According to HSE06, a two-dimensional (2D) nanosheet of ordered GeSe$_{0.5}$Te$_{0.5}$ (Pmc2$_1$, No. 26) (1-layer slab) has a calculated band gap of 1.29 eV. According to PBEsol+SOC, Y2Ir3Rh (R-3m) has a calculated band gap of 0.00 eV.